HfO2 in Pca21, vacancy of Hf, net spin 0 μB at charge 0 and 1 μB at charge -1
functional: HSE
remark: the same atoms are lower as another defect; a lower electronic state was found; one vibration describes it poorly; such values missed their lab check
Huang-Rhys parameter for charge state 0, from the relaxed geometry of charge state -1: 29
effective mode energy in charge state 0, one-dimensional 0/-1 configuration coordinate: 82 meV
Huang-Rhys parameter for charge state -1, from the relaxed geometry of charge state 0: 130
effective mode energy in charge state -1, one-dimensional 0/-1 configuration coordinate: 32 meV

alpha-quartz SiO2 in P3221, complex formed by a hydrogen interstitial and an arsenic substitutional on silicon, net magnetization 1 μB (q = +1), 0 μB (q = 0), metastable geometry for q = +1
functional: HISS
remark: it has rearranged away from the named sites; one charge is never the lowest (negative U); one vibration describes it poorly; such values missed their lab check
Huang-Rhys parameter for charge state +1, from the relaxed geometry of charge state 0: 10
effective mode energy in charge state +1, one-dimensional +1/0 configuration coordinate: 163 meV
Huang-Rhys parameter for charge state 0, from the relaxed geometry of charge state +1: 12
effective mode energy in charge state 0, one-dimensional +1/0 configuration coordinate: 160 meV
PL band width W(0 K) for electron capture by the +1 state: 0.50 eV